Computed values

## Zr4CN (P2/c)
PBE results
calculated energy band gap: 0.0 eV

## Pt2Ni2SiGe3 (Pm), +2.25% shear strain between [001] and [010]
PBEsol results
calculated energy band gap: 0.0 eV

## lead titanium oxide (PbTiO3) (#127)
HSE06 results
calculated energy band gap: 2.8 eV

## PtS2 (P-3m1)
optB88-vdW results
calculated energy band gap: 0.3 eV
experiment: band gap 0.95 eV (layer-type structure)

## ScInAlN3 (Imm2), -1.5% uniaxial strain along [001]
r²SCAN results
calculated energy band gap: 2.5 eV

## CsPbHBr2 (#123)
LDA results
calculated energy band gap: 0.0 eV

## tantalum(V) oxide (Ta2O5) (#65), (100) in-plane biaxial strain of +1%, no out-of-plane cell relaxation
PBE+rVV10L results
calculated energy band gap: 2.2 eV
experiment: unstrained Ta2O5 (orthorhombic): band gap 4.1 eV

## Y2TaNbO8 (C2), -3% uniaxial strain along [010]
mBJ results
calculated energy band gap: 4.5 eV

## LaIr3Si2 (#191), biaxially strained by -2% in the (0001) plane
PBE results
calculated energy band gap: 0.0 eV

## PtPI, 2D sheet
PBE results
calculated energy band gap: 0.6 eV

## cassiterite (tin(IV) oxide)
HSE06@PBE results
calculated energy band gap: 3.0 eV
experiment: band gap 3.6 eV (tetragonal)

## Cd3Hg2S5 (#119)
HSE06 results
calculated energy band gap: 1.4 eV